Simulation summary

formula & system & theory & remark & result \\
\hline
the aqueous equilibrium [Sn(OH)6]²⁻ + Cl⁻ + H⁺ ⇌ [SnCl(OH)5]²⁻ + H2O & - & ωB97M-V/SMD//B3LYP-D4 with 12 explicit outer waters plus a DLPNO-CCSD(T) correction found without them & not checked against measurements, and ωB97M-V/SMD's mean absolute error on binding constants is 1.8 log units & log_10 K (25 °C) 7.1 \\
reaction [Ti(OH)₄(H₂O)₂] + H₂PO₂⁻ + H⁺ ⇌ [Ti(H₂PO₂)(OH)₃(H₂O)₂] + H₂O in aqueous solution & ligand, in any protonation state: hypophosphite & DLPNO-CCSD(T)/CBS//B3LYP-D4 plus ωB97M-V/SMD solvation with no outer waters and a literature proton hydration energy & not checked against measurements, and ωB97M-V/SMD's mean absolute error on binding constants is 8.1 log units & log_10 K (25 °C) 12.8 \\
the aqueous equilibrium [Si(C2O4)(OH)3]⁻ + C2H2O4 ⇌ [Si(C2O4)2(OH)(H2O)]⁻ + H2O & ligand, in any protonation state: oxalate & PBE0-D3(BJ)/SMD//B3LYP-D4 with 12 explicit outer waters & not checked against measurements, and ωB97M-V/SMD's mean absolute error on binding constants is 1.8 log units & log_10 K (25 °C) 3.8 \\
aqueous-phase conversion of [Si(C₂H₄NO₂)(OH)₄]⁻ to [Si(C₂H₄NO₂)₂(OH)₃]⁻ by C₂H₅NO₂ with release of H₂O & ligand, in any protonation state: glycinate & r²SCAN-D4/SMD//B3LYP-D4 with 12 explicit outer waters & not checked against measurements, and ωB97M-V/SMD's mean absolute error on binding constants is 1.8 log units & log_10 K (25 °C) -6.1 \\
aqueous 1:1 reaction between [Hf(OH)₆]²⁻ and neutral C₃H₄O₄ yielding [Hf(C₃H₂O₄)(OH)₄]²⁻ with loss of 2 H₂O & ligand, in any protonation state: malonate & ωB97M-V/SMD//B3LYP-D4 with no outer waters & not checked against measurements, and ωB97M-V/SMD's mean absolute error on binding constants is 8.1 log units & log_10 K (25 °C) 21.0; ΔrG° at 25 °C -119.8 kJ/mol \\
complexation of [PtCl₂(OH)₂(H₂O)₂] by Cl⁻ in water that consumes H⁺ and yields [PtCl₃(OH)(H₂O)₂] plus H₂O & - & PBE0-D3(BJ)/SMD//B3LYP-D4 with no outer waters and a literature proton hydration energy & not checked against measurements, and ωB97M-V/SMD's mean absolute error on binding constants is 8.1 log units & log_10 K (25 °C) 12.9 \\
conversion of [GeF₃(OH)₃]²⁻ and HF to [GeF₄(OH)₂]²⁻ and H₂O in the aqueous phase & - & ωB97M-V/SMD//B3LYP-D4 with no outer waters & not checked against measurements, and ωB97M-V/SMD's mean absolute error on binding constants is 8.1 log units & log_10 K (25 °C) 9.7; ΔrG° at 25 °C -55.6 kJ/mol \\
reaction of [Hf(C₂H₃O₂)(OH)₃(H₂O)₂] with C₂H₄O₂ in water to give [Hf(C₂H₃O₂)₂(OH)₂(H₂O)₂] and H₂O & ligand, in any protonation state: acetate & LC-ωPBE-D3(BJ)/SMD//B3LYP-D4 with no outer waters & not checked against measurements, and ωB97M-V/SMD's mean absolute error on binding constants is 8.1 log units & log_10 K (25 °C) 2.3 \\
aqueous equilibrium [B(OH)4]⁻ + C4H6O6 ⇌ [B(C4H4O6)(OH)2]⁻ + 2 H2O & ligand, in any protonation state: L-tartrate & r²SCAN-D4/SMD//B3LYP-D4 with no outer waters & not checked against measurements, and ωB97M-V/SMD's mean absolute error on binding constants is 8.1 log units & log_10 K (25 °C) 11.0 \\
the aqueous equilibrium [GeF4(OH)(H2O)]⁻ + HF ⇌ [GeF5(H2O)]⁻ + H2O & - & ωB97M-V/SMD//B3LYP-D4 with 12 explicit outer waters plus a DLPNO-CCSD(T) correction found without them & not checked against measurements, and ωB97M-V/SMD's mean absolute error on binding constants is 1.8 log units & log_10 K (25 °C) 3.6 \\
the aqueous equilibrium [Ti(OH)4(H2O)2] + C3H7NO3 ⇌ [Ti(C3H6NO3)(OH)3(H2O)] + 2 H2O & ligand, in any protonation state: L-serinate & ωB97M-V/C-PCM//B3LYP-D4 with no outer waters & not checked against measurements, and ωB97M-V/SMD's mean absolute error on binding constants is 8.1 log units & log_10 K (25 °C) 10.9 \\
reaction [TaO(OH)₃(H₂O)₂] + HSO₄⁻ + H⁺ ⇌ [Ta(SO₄)(OH)₃(H₂O)₂] + H₂O in aqueous solution & ligand, in any protonation state: sulfate & PBE0-D3(BJ)/SMD//B3LYP-D4 with 12 explicit outer waters & not checked against measurements, and ωB97M-V/SMD's mean absolute error on binding constants is 1.8 log units & log_10 K (25 °C) 4.3 \\
the aqueous equilibrium [MoO2(O2)(H2O)2] + H2O2 ⇌ [MoO(O2)2(H2O)2] + H2O & ligand, in any protonation state: peroxide & ωB97M-V/SMD//B3LYP-D4 with no outer waters & not checked against measurements, and ωB97M-V/SMD's mean absolute error on binding constants is 8.1 log units & log_10 K (25 °C) 6.5; ΔrG° at 25 °C -37.3 kJ/mol \\
aqueous equilibrium [Zr(OH)2(H2O)6]²⁺ + NO3⁻ + H⁺ ⇌ [Zr(NO3)(OH)(H2O)5]²⁺ + 2 H2O & ligand, in any protonation state: nitrate & ωB97M-V/C-PCM//B3LYP-D4 with no outer waters and a literature proton hydration energy & not checked against measurements, and ωB97M-V/SMD's mean absolute error on binding constants is 8.1 log units & log_10 K (25 °C) -0.8 \\
the aqueous equilibrium [Si(OH)4] + C6H6O3 ⇌ [Si(C6H5O3)(OH)3] + H2O & ligand, in any protonation state: maltolate & ωB97M-V/C-PCM//B3LYP-D4 with no outer waters & not checked against measurements, and ωB97M-V/SMD's mean absolute error on binding constants is 8.1 log units & log_10 K (25 °C) -1.9 \\
aqueous equilibrium [MoO3(OH)]⁻ + HF ⇌ [MoO3F(H2O)]⁻ & - & DLPNO-CCSD(T)/CBS//B3LYP-D4 plus ωB97M-V/SMD solvation with no outer waters & not checked against measurements, and ωB97M-V/SMD's mean absolute error on binding constants is 8.1 log units & log_10 K (25 °C) 2.4 \\
conversion of [Hf(OH)₆]²⁻ and C₂H₅NO₂ to [Hf(C₂H₄NO₂)(OH)₅]²⁻ and H₂O in the aqueous phase & ligand, in any protonation state: glycinate & ωB97M-V/C-PCM//B3LYP-D4 with no outer waters & not checked against measurements, and ωB97M-V/SMD's mean absolute error on binding constants is 8.1 log units & log_10 K (25 °C) 7.3 \\
aqueous-phase conversion of [B(OH)₄]⁻ to [B(C₂H₄NO₂)(OH)₃]⁻ by C₂H₅NO₂ with release of H₂O & ligand, in any protonation state: glycinate & LC-ωPBE-D3(BJ)/SMD//B3LYP-D4 with no outer waters & not checked against measurements, and ωB97M-V/SMD's mean absolute error on binding constants is 8.1 log units & log_10 K (25 °C) 0.4 \\
reaction of [Zr(OH)₄(H₂O)₂] with C₂H₂O₄ in water to give [Zr(C₂O₄)(OH)₂(H₂O)₃] and H₂O & ligand, in any protonation state: oxalate & PBE0-D3(BJ)/SMD//B3LYP-D4 with no outer waters & not checked against measurements, and ωB97M-V/SMD's mean absolute error on binding constants is 8.1 log units & log_10 K (25 °C) 14.6 \\
the aqueous equilibrium [Hf(OH)2(H2O)6]²⁺ + C3H4O4 ⇌ [Hf(C3H2O4)(H2O)6]²⁺ + 2 H2O & ligand, in any protonation state: malonate & ωB97M-V/C-PCM//B3LYP-D4 with no outer waters & not checked against measurements, and ωB97M-V/SMD's mean absolute error on binding constants is 8.1 log units & log_10 K (25 °C) 2.3 \\
the aqueous equilibrium [Zr(O2)(OH)2(H2O)2] + H2O2 ⇌ [Zr(O2)2(H2O)4] & ligand, in any protonation state: peroxide & PBE0-D3(BJ)/SMD//B3LYP-D4 with no outer waters & not checked against measurements, and ωB97M-V/SMD's mean absolute error on binding constants is 8.1 log units & log_10 K (25 °C) -0.3 \\
ligand substitution in aqueous medium ([Ti(OH)₄(H₂O)₂] + C₆H₉N₃O₂ ⇄ [Ti(C₆H₈N₃O₂)(OH)₃] + 3 H₂O) & ligand, in any protonation state: L-histidinate & ωB97M-V/SMD//B3LYP-D4 with no outer waters & not checked against measurements, and ωB97M-V/SMD's mean absolute error on binding constants is 8.1 log units & log_10 K (25 °C) 13.3; ΔrG° at 25 °C -75.9 kJ/mol \\
reaction of [Si(OH)₄] with C₄H₆O₆ in water to give [Si(C₄H₅O₆)(OH)₃] and H₂O & ligand, in any protonation state: L-tartrate & ωB97M-V/SMD//B3LYP-D4 with 12 explicit outer waters & not checked against measurements, and ωB97M-V/SMD's mean absolute error on binding constants is 1.8 log units & log_10 K (25 °C) 0.6; ΔrG° at 25 °C -3.4 kJ/mol \\
aqueous-phase conversion of [TaF(OH)₅]⁻ to [TaF₂(OH)₄]⁻ by HF with release of H₂O & - & r²SCAN-D4/SMD//B3LYP-D4 with 12 explicit outer waters & not checked against measurements, and ωB97M-V/SMD's mean absolute error on binding constants is 1.8 log units & log_10 K (25 °C) 5.5 \\